formula & space group & case & functional & remark & result \\
\hline
CuC$_2$N$_2$O$_2$ & #2 & - & DFT-PBEsol & not the ground state & largest on-site spin moment 0.681 Bohr magnetons \\
Mg$_2$ScSn & #123 & +2.4% biaxial strain in the (001) plane & DFT-HSE06 & without LO-TO splitting & ω$_{max}$(Γ) 267 cm⁻¹ \\
TiRe & #221 & - & DFT-r2SCAN & - & ρ(300 K) 6.7 μΩ·cm \\
MgScHf & #156 & - & DFT-PBEsol & - & Debye temperature from elastic constants 284.5 K \\
Ga$_4$AlPAs$_4$ & #160 & -1.5% biaxial strain in the (0001) plane & DFT-r2SCAN & - & atomic volume 21.8 Å³ per atom \\
MgTi$_2$Ir$_3$ & #123 & - & LAK & - & D(E) averaged from about 0.2 eV below to about 0.2 eV above E$_F$ 0.487 states/eV per atom \\
Ag$_2$In & #63 & +0.75% biaxial strain in the (001) plane & DFT-r2SCAN & - & a-axis lattice constant 9.077 angstrom; cell parameter along the b axis 5.278 angstrom; length of lattice vector c 4.779 angstrom; ρ$_{calc}$ 9.589 g/cm³; ⟨d$_{NN}$⟩ 2.921 angstrom; minimum first-shell distance around In 2.948 angstrom \\
In$_3$GaSb$_2$As$_6$ & #156 & on the lattice of In3GaAl2As6 & DFT-r2SCAN & - & ⟨d$_{NN}$⟩ 2.526 angstrom; average Sb-site bond length (4 nearest neighbors) 2.686 angstrom \\